| Compound | Functional | Remark | Common logarithm of the high-pressure limiting rate coefficient in cm³ molecule⁻¹ s⁻¹ at 100 °C | Common logarithm of the high-pressure limiting rate coefficient in cm³ molecule⁻¹ s⁻¹ at 200 °C | Common logarithm of the high-pressure limiting rate coefficient in cm³ molecule⁻¹ s⁻¹ at 300 °C | Common logarithm of the high-pressure limiting rate coefficient in cm³ molecule⁻¹ s⁻¹ at 400 °C |
|---|---|---|---|---|---|---|
| gas-phase protolysis CoCp(CO)2 + N2H4 → Co(NH2NH)(CO)2 + CpH | transition-state theory with Eckart tunneling on r²SCAN-D4//ωB97X-D3(BJ) | the same calculation in ωB97M-V missed its lab check on rates | -32.5 | -28.8 | -26.3 | -24.5 |